## Ru(PF3)* → Ru* + PF3* on the Ru(0001) surface
harmonic transition-state theory on r²SCAN+rVV10//rev-vdW-DF2 results
remark: the same calculation in rev-vdW-DF2 missed its lab check on barriers; a bond is so stretched that an adsorbate may be little more than its pieces; a ligand is bound by another atom than usual
log10 of the forward rate constant in s⁻¹ (200 °C): 7.3
log10 of the forward rate constant in s⁻¹ (300 °C): 8.3
log10 of the forward rate constant in s⁻¹ (400 °C): 8.9

## gas-phase reaction MoH2Cp2 + SiH3OH → MoH(OSiH3)Cp2 + H2, second reactant: a molecular model of a lone silanol, in its smallest model; surface modeled: silica
r²SCAN-D4//ωB97X-D3(BJ) results
remark: not checked against measurements
activation enthalpy at 298 K (from separated reactants, singlet path): 165.5 kJ/mol

## wurtzite Al0.67Sc0.33N alloyed with Ga at 8.33% of the cation sites, (0001) thin film, in-plane biaxial strain -2%, one Al28Sc16Ga4N48 quasirandom supercell, homogeneous ferroelectric switching along the path through the planar h-BN-like configuration
DFT-PBEsol results
remark: not checked against measurements
switching barrier: 349.3 meV per formula unit
energy of the reversed state relative to the start, with the dopants left in place: 1.4 meV per formula unit

## amorphous WO3 slab with a surface OH density of 4.1 per nm², modeling the native oxide on tungsten, reaction O-H* + HfCpCl3 → O-Hf(C5H5)Cl2* + HCl (HfCpCl3 = trichloro(cyclopentadienyl)hafnium), lateral cell area: 1.46 nm²
rev-vdW-DF2//r²SCAN+rVV10 results
remark: r2SCAN+rVV10 missed its lab check on barriers; a lower path may exist; one patch of a glass that a learned potential made
activation barrier (from the adsorbed state): 0.58 eV
transition-state energy (relative to the separated reactants): -0.42 eV

## Be-substituted Zn0.67Mg0.33O in the layered hexagonal phase, kept flat, with Be at 8.33% cation-site occupancy, relaxed lattice parameters and positions (zero stress), one Zn28Mg16Be4O48 SQS, no configurational averaging
r²SCAN+rVV10 results
volume per cation site: 21.57 Å³
c/a ratio: 1.302

## a-Si3N4 with an areal density of 4.3 per nm² for NH2 and 4.3 per nm² for NH, reaction N-H* + Zr(NMe2)4 → N-Zr(NMe2)3* + HNMe2 (Zr(NMe2)4 = tetrakis(dimethylamido)zirconium), 1.16 nm² surface unit cell, gas-phase pressure of 10 Pa
transition-state theory on HSE06-D3(BJ)//r²SCAN+rVV10 results
remark: r2SCAN+rVV10 missed its lab check on sticking probabilities; crowded by its periodic images; includes a surface proton's move; its edge-sharing tetrahedra may be unusually reactive; one patch of a glass that a learned potential made; the slab has a lower form
log10 of the net rate per site in s⁻¹, ignoring competing reactions (150 °C): 4.0
log10 of the net rate per site in s⁻¹, ignoring competing reactions (250 °C): 2.4
log10 of the net rate per site in s⁻¹, ignoring competing reactions (350 °C): 1.0
log10 of the net rate per site in s⁻¹, ignoring competing reactions (450 °C): 0.0

## isolated neutral Cu–Ag atom pair, lowest-energy electronic solution found, head-on encounter, energy as E_CM
scalar-relativistic Hartree-Fock results
remark: not checked against measurements
distance of closest approach (at 1000 eV): 0.614 Å
distance of closest approach (at 3000 eV): 0.4438 Å

## cubic Ni (space group Fm-3m), silver impurity atom on the (111) facet, unreconstructed (557) slab with close-packed, square-faceted steps and 12.0 Å terraces, Ag embedded in the outermost layer on central terrace Ni sites at 7.3 Å intervals parallel to the step
DFT-PBEsol results
height above the unrelaxed terrace: 0.43 Å
shortest Ag-Ni distance: 2.54 Å

## amorphous Ta2O5 with 4.7 OH per nm², HfCl4 adsorbed on a full inhibitor layer of ethanol (bound by EtOH + OH* → C2H5O* + H2O; 4.7 per nm²), less one molecule per cell,, 1.27 nm² cell, gas at 10 Pa
transition-state theory on optB88-vdW//r²SCAN+rVV10 results
remark: not checked against measurements; one patch of a glass that a learned potential made; the slab has a lower form; with estimated vibrations
log10 of the equilibrium fractional coverage by the intact molecule, ignoring reactions (250 °C): -1.1

## the gas-phase dissociative ionization e⁻ + AlF3(py) → AlF3 + pyridine⁺ + 2 e⁻, py: pyridine
PBE0-D3(BJ)//ωB97X-D3(BJ) results
remark: not checked against measurements
thermochemical threshold energy at 0 K: 10.80 eV

## reaction of the GaN model cluster Ga(OH)2(H2O)-NHGa(OH)2(H2O) with two molecules of HF in water that breaks the Ga–N bond, 3 additional explicit water molecules, 1 M preassociated etchant, incoming ligand binds to the metal first
PBE0-D3(BJ)/SMD//B3LYP-D4 results
remark: this method missed its lab check; rough, as its top isn't a saddle; the metal has fewer neighbors than in many solids, so may react far more easily than its film; the metal may hold too few waters; ωB97M-V's barriers on metals are below measured ones; forms with a further bridge, which can be much lower, were left out
Gibbs energy barrier at 25 °C (largest rise from the reactants or any minimum reached first): 61.9 kJ/mol
log10 of the Eyring rate per bond in s⁻¹ (25 °C, 1 mol/L of preassociated etchant): 1.9

## underdense amorphous InGaZnO4 of density 5.24 g/cm³, O atom (neighbours In at 2.07 Å (which has 4 O), In at 2.16 Å (5 O), In at 2.18 Å (6 O); 3.63 Å from the defect) at an O vacancy holding two H (charge 0; as two H on metals; the missing O was bonded to 2 Ga and 2 Zn; nearest metals Ga at 1.8 Å, Zn at 2.1 Å, Ga at 2.7 Å, Zn at 2.7 Å and Zn at 3.6 Å)
DFT-r2SCAN results
remark: not checked against measurements; a learned potential made the glass; includes a lasting rearrangement of the glass; with the core hole its sign may differ
initial-state O 1s binding-energy shift (relative to its element's mean in the defect-free film): -0.46 eV
initial-state O 1s binding-energy shift (relative to the same atom without the defect): -0.69 eV

## yttrium-doped ZrO2 in the polar Pca2_1 phase, Y on 12.5% of cation sites with compensating V_O on 3.12% of O sites, (111) film, biaxial strain ε = +2%, one quasi-random cation arrangement in a Zr28Y4O62 cell
DFT-r2SCAN results
remark: not checked against measurements; the polar phase is strongly distorted; a more distorted form of the stress-free polar phase is lower
lattice constant a: 5.334 Å
lattice constant b: 5.160 Å
lattice constant c: 5.195 Å

## cubic NiAl (space group Pm-3m), vanadium substitutional on Ni
RPBE + defect scattering theory results
remark: not checked against measurements; the functionals differ widely
residual resistivity in the dilute limit: 11.3 μΩ cm per at.%

## AlFI(ads) → AlF(ads) + I(ads) on Al-terminated γ-TiAl(110)
harmonic transition-state theory on RPBE//rev-vdW-DF2 results
log10 of the forward rate constant in s⁻¹ (200 °C): 9.9
log10 of the forward rate constant in s⁻¹ (300 °C): 10.5
log10 of the forward rate constant in s⁻¹ (400 °C): 10.8
log10 of the backward rate constant in s⁻¹ (300 °C, per site at unit coverages): 11.8

## reaction TiClBr(g) → TiBr(g) + Cl(g)
CCSD(T)//ωB97X-D3(BJ) results
remark: not checked against measurements
bond dissociation energy at 0 K: 5.15 eV

## gas-phase dissociation Mo(NtBu)2Cl2⁻ → Mo(NtBu)2Cl⁻ + Cl
ωB97M-V//ωB97X-D3(BJ) results
remark: not checked against measurements; far from the other functionals
dissociation energy at 0 K: 4.17 eV

## supported Ta_3 cluster on a single layer of MoS2, lowest-lying isomer found, unreacted with the support
rev-vdW-DF2 results
remark: the same calculation in r2SCAN+rVV10 missed its lab check; a much lower form may have been missed; rests on an intact structure that is metastable against reacting with the surface
energy to detach one atom as an isolated adatom: 4.41 eV

## bare monoclinic HfO2(-111), ordered monolayer of the thiol C12H23F3S (R-SH → RS* + H*, R = 12,12,12-trifluorododecyl, H* on a surface anion)
BEEF-vdW on rev-vdW-DF2 geometries results
remark: this kind of calculation missed its lab check; at one density or more, protons moved, so the layer isn't quite the equation's product
packing density with the lowest energy per molecule (out of 2.29 and 4.58): 2.29 molecules/nm²

## rhombohedral Bi2Te3, B(Te) defect, occupying the 6c position, with site-to-neighbor distances to 3 Bi and 2 Te averaging 3.36 Å
DD-RSH-CAM results
remark: a further charge may be stable; a charge may not be stable; this method missed its lab check
highest stable charge: 3 e
lowest stable charge: -2 e

## perovskite-phase SrTiO3 with Ce occupying 1 of the Ti sites in 4 formula units, stress-free, space group P1, pseudocubic axes a ≤ b ≤ c
DFT-PBEsol results
remark: not checked against measurements; the cell is polar, so this may be a frozen ferroelectric's response; omits the quantum motion that keeps real SrTiO3 non-polar; includes local shifts around the defects
ionic polarization from formal charges: 25.0 μC/cm²

## 3-hexyne adsorbed on Si(100)-(2×1), with one H on each dimer atom, coverage 0.85 per nm², reacted: 2 of its C on 1 Si, inserted into a surface bond, and in the surface 1 Si-Si bond opened
HSE06-D3//r²SCAN+rVV10 results
remark: not checked against measurements; other products may be lower
reactive adsorption energy from the gas (negative if exothermic): -1.97 eV

## aqueous [ZnCl3(H2O)]⁻, tetrahedral, singlet
B3LYP-D4/C-PCM with 12 explicit outer waters results
mean bond length from Zn to Cl: 2.306 Å
mean bond length from Zn to water: 2.036 Å
number of hydrogen bonds donated to the outer waters: 2
number of hydrogen bonds accepted from the outer waters: 7

## antiperovskite La3InN (space group Pm-3m), relaxed using the r2SCAN functional
PBEsol + Boltzmann transport with a constant mean free path results
remark: the same calculation in r2SCAN missed its lab check; without dispersion, so weakly bound layers or chains may lie too far apart
ordinary weak-field Hall coefficient at 295 K (negative if electron-like): -0.134 ×10⁻¹⁰ m³/C